Computed values

When the reaction Hf(NMe2)4 → C8H23HfN4* + H* (by C-H scission; Hf(NMe2)4 = tetrakis(dimethylamido)hafnium) at a full inhibitor layer of acetic acid (bound by AcOH → C2H3O2* + H*; 3.2 per nm²), less one molecule per cell, on clean (001) surface of C54-TiSi2 (1.57 nm² cell, gas at 10 Pa) is calculated with transition-state theory on r2SCAN+rVV10 (remark: not checked against measurements; the slab has a lower form; with estimated vibrations), the Arrhenius activation energy of the reaction from the adsorbed state (250 °C) is 1.06 eV, the log10 of the prefactor of the reaction from the adsorbed state in s⁻¹ (250 °C) is 13.1, the log10 of the rate constant of the reaction from the adsorbed state in s⁻¹ (250 °C) is 2.9, the log10 of the reverse rate constant in s⁻¹ (250 °C) is 10.1 and the log10 of the reaction probability per collision (250 °C) is -5.6.